NbF5 on Si-terminated NbSi2(10-12) with 3.3 preadsorbed N(CH3)2 per nm², A = 1.53 nm² by RPBE//rev-vdW-DF2 (remark: the same calculation in rev-vdW-DF2 missed its lab check on clean surfaces; the surface itself rearranges; an adsorbed state may be short-lived; a ligand has nearly left the adsorbed molecule; the search may have missed a lower arrangement of the layer) → change in adsorbate binding energy from the clean surface (positive = weakened, negative = strengthened) 0.20 eV
the reaction CCHCH2O* → CCHCHO* + H* on Pt(111) by harmonic transition-state theory on r2SCAN+rVV10//rev-vdW-DF2 (remark: the same calculation in rev-vdW-DF2 missed its lab check on barriers) → decadic logarithm of the forward rate coefficient in s⁻¹ at 200 °C 9.4, decadic logarithm of the forward rate coefficient in s⁻¹ at 300 °C 10.0, decadic logarithm of the forward rate coefficient in s⁻¹ at 400 °C 10.4, log10 of the reverse reaction rate per site in s⁻¹ at unit coverages and 300 °C 2.3
Ti5Si3 (P63/mcm), Mn5Si3-type structure, in shear on (01-10) along [2-1-10], other stresses relaxed by RPBE → shear stress (true) at 1.4% applied shear strain 1.15 GPa, shear stress (true) at 3.5% applied shear strain 2.89 GPa, shear stress (true) at 7% applied shear strain 5.83 GPa, shear stress (true) at 10.5% applied shear strain 8.79 GPa, shear stress (true) at 14% applied shear strain 11.7 GPa, shear stress (true) at 17.5% applied shear strain 14.3 GPa
the gas-phase dissociative electron attachment e⁻ + Si(OMe)3(dmp) → Si(OMe)3 + dmp⁻, dmp: 3-dimethylaminopropyl by PBE0-D3(BJ)//ωB97X-D3(BJ) (remark: not checked against measurements) → thermodynamic threshold energy at 0 K 3.95 eV
reaction ScSi(s) + SiH3N(CH3)2(g) → ScN(s) + 2 SiC(s) + 9/2 H2(g) by r2SCAN+rVV10//rev-vdW-DF2 (remark: not checked against measurements) → electronic reaction energy ΔE_r -2.72 eV, reaction Gibbs energy at 200 °C with all gaseous species at partial pressures of 1 bar -5.01 eV, reaction Gibbs energy at 300 °C with all gaseous species at partial pressures of 1 bar -5.34 eV, reaction Gibbs energy at 400 °C with all gaseous species at partial pressures of 1 bar -5.68 eV
amorphous Ga-Zn mixed oxide with a molar Ga-to-Zn ratio of 5:1, O atom (bonded to 3 Ga at 1.82 to 2.07 Å), melt-quench model no. 4, without defects by DFT (r2SCAN) (remark: such values missed their lab check; a learned potential made the glass) → ¹⁷O QCC (C_Q) 5.75 MHz, η (EFG) 0.17
the reaction ZrCp2Cl2* + SiI3* → ZrCp2Cl* + SiClI3* on Si-terminated ZrSi2(021) (axes c < a < b) by r2SCAN+rVV10//rev-vdW-DF2 (remark: this method puts whole depositions too far uphill) → reaction energy for separately adsorbed reactants and products 1.45 eV
(2×1)-reconstructed diamond(100), dimer atoms each terminated by one H, etch step (*C)2(*CH)CH + HCl(g) → (*C)2(*CH)CCl + H2(g) (HCl replacing H), in-plane cell area of 1.01 nm² by transition-state theory on HSE06-D3(BJ)//r2SCAN+rVV10 with a ωB97M-V cluster correction (remark: r2SCAN+rVV10 missed its lab check on barriers) → log10 of the elementary-step rate per free surface site in s⁻¹ from the gas at p = 1 Torr and T = 25 °C -52.3, log10 of the elementary-step rate per free surface site in s⁻¹ from the gas at p = 1 Torr and T = 250 °C -27.9, log10 of the elementary-step rate per free surface site in s⁻¹ from the gas at p = 1 Torr and T = 600 °C -14.7, log10(k/s⁻¹) for barrier crossing from the adsorbed state at 25 °C -46.1